Calculated properties

According to r2SCAN, arsenopyrite-type RuSbS has a frequency of the lowest Γ-point optical mode (negative values denote imaginary frequencies) of 108.9 1/cm, a mean κ$_{lat}$ (T = 300 K) of 21.70 W m-1 K-1 and a mean phonon thermal conductivity κ$_{ph}$ at 300 K, excluding phonon-isotope scattering of 22.43 W m-1 K-1. At the PBEsol level, Pb$_5$Si$_3$ in No. 215 shows a frequency of the lowest Γ-point optical mode (negative values denote imaginary frequencies) of 14.05 1/cm. At the PBEsol level, TiSiO$_4$ in No. 65 shows a frequency of the lowest Γ-point optical mode (negative values denote imaginary frequencies) of 80.93 1/cm. According to PET-MAD-S 1.6 (machine-learned potential), Fr2PdH6 in Fm-3m has a frequency of the lowest Γ-point optical mode (negative values denote imaginary frequencies) of 48.40 1/cm. According to PBEsol, Co$_3$Ru$_3$MoTa in No. 99 has a frequency of the lowest Γ-point optical mode (negative values denote imaginary frequencies) of 127.6 1/cm, a basal-plane ρ$_e$-ph at 300 K of 14.03 uOhm cm, a phonon-limited electrical resistivity ρ$_c$ at 300 K of 23.27 uOhm cm, an electron-phonon coupling parameter of 0.333 and a 300 K electron mean free path of 6.552 nm. According to PBEsol, Mn3Pb in P63/mmc has a frequency of the lowest Γ-point optical mode (negative values denote imaginary frequencies) of 21.85 1/cm. According to r2SCAN, Zn$_2$HgCdSe$_4$ in No. 8 (+2% uniaxial strain along [100], other dimensions held) has a frequency of the lowest Γ-point optical mode (negative values denote imaginary frequencies) of 25.50 1/cm. At the HSE06 level, B$_2$Al$_2$N$_3$As in No. 35 shows a frequency of the lowest Γ-point optical mode (negative values denote imaginary frequencies) of -367.4 1/cm. According to MACE-MPA-0 (machine-learned potential), LaCo2B2 in I4/mmm has a frequency of the lowest Γ-point optical mode (negative values denote imaginary frequencies) of 115.6 1/cm. At the LDA level, MgSc3O in Pm-3m shows a frequency of the lowest Γ-point optical mode (negative values denote imaginary frequencies) of 202.8 1/cm. At the PET-OMAD-S (machine-learned potential) level, ZrMo2N in P4/nmm shows a frequency of the lowest Γ-point optical mode (negative values denote imaginary frequencies) of 96.26 1/cm. According to PET-OMat-S (machine-learned potential), NiAuPb2 in P-3m1 has a frequency of the lowest Γ-point optical mode (negative values denote imaginary frequencies) of 74.30 1/cm. At the HSE06 level, RhV in No. 10 shows a frequency of the lowest Γ-point optical mode (negative values denote imaginary frequencies) of 126.4 1/cm. According to MACE-MPA-0 (machine-learned potential), Ga$_6$InP$_7$ in No. 160 (+1% biaxial strain in the (0001) plane) has a frequency of the lowest Γ-point optical mode (negative values denote imaginary frequencies) of 40.15 1/cm. At the r2SCAN level, KCsH$_2$I$_4$ in No. 97 (at 0.5 GPa) shows a frequency of the lowest Γ-point optical mode (negative values denote imaginary frequencies) of 19.41 1/cm. According to MACE-MPA-0 (machine-learned potential), CuPtZr$_4$ in No. 65 has a frequency of the lowest Γ-point optical mode (negative values denote imaginary frequencies) of 39.20 1/cm.